Computed values

At the hybrid DFT (HSE06) level, InAl3As2Sb2 in R3m (+3% biaxial strain in the (0001) plane, other dimensions held) (remark: without LO-TO splitting) shows a maximum zone-center phonon frequency (no LO-TO splitting) of 351 cm⁻¹.
At the HSE03 level, rhombohedral BaSrPdGa intermetallic in R3m (at 2 gigapascals) shows a frequency of the lowest Γ-point optical mode (negative values denote imaginary frequencies) of 56.18 cm⁻¹.
According to DFT (r2SCAN), AgCu6In in P-6m2 has an intrinsic resistivity at 300 K of 4.4 μΩ cm.
According to r²SCAN+rVV10, hexagonal scandium indium sulfide (ScInS₂) in P6₃/mmc (-4.5% biaxial (0001) strain at constant perpendicular cell length) has an E_strain of 40.65 meV/atom and an average in-plane normal stress (+ tensile, − compressive) of -6.939 GPa.
At the DFT-PBEsol level, tetragonal Cd1 Li1 Na1 O4 Ti1 in I4̄ ((001) biaxial strain, ε = -1.5%) (remark: without LO-TO splitting) shows a maximum zone-center phonon frequency (no LO-TO splitting) of 726 cm⁻¹.
According to DFT-PBEsol, tetragonal SrAl₂S₄ (strontium thioaluminate) in I422 (at the lattice parameters of BaAl₂S₄) (remark: without LO-TO splitting) has a maximum zone-center phonon frequency (no LO-TO splitting) of 498 cm⁻¹.
At the hybrid DFT (HSE06) level, orthorhombic S3 Te4 Zn7 in Imm2 (+1.5% [001]/[100] shear strain) shows a frequency of the lowest Γ-point optical mode (negative values denote imaginary frequencies) of 37.93 cm⁻¹.
According to SOGGA, Sb3GaS4Te2 in Cm has a mean atomic volume of 30.1 A^3/atom.
At the r²SCAN+D3(BJ) level, cubic KSrHgBi intermetallic in F4̄3m shows a mean atomic volume of 33.5 A^3/atom.
According to DFT-PBEsol, orthorhombic lanthanum yttrium selenide (LaYSe₃) in Pnma has a frequency of the lowest Γ-point optical mode (negative values denote imaginary frequencies) of 24.87 cm⁻¹, a ⟨ε∞⟩ of 8.440 and a mean long-wavelength refractive index of 2.905.
At the DFT-PBEsol level, Mg4YSc3Ir2 in Amm2 (-1.5% biaxial strain in the (010) plane) (remark: without LO-TO splitting) shows a maximum zone-center phonon frequency (no LO-TO splitting) of 265 cm⁻¹.
According to r²SCAN+rVV10, trigonal Pt2 S2 Se1 Te1 in P3m1 has a mean atomic volume of 21.1 A^3/atom.